Hf3ZrGe2Si6 (space group C2, #5) / PET-OMat-S (machine-learned potential) / K0: 124 GPa
NaMnP (space group P4/nmm, #129) / DFT-PBE / lattice parameter a: 3.755 angstrom / c: 7.081 angstrom / calculated density: 3.622 g/cc / nearest-neighbor distance averaged over all atoms: 2.502 angstrom / min. internuclear distance: 2.299 angstrom; vs measured: a = 4.086, c = 6.884 Å (neutron powder diffraction), density 3.13 g/cm³ (Cu2Sb type, measured density)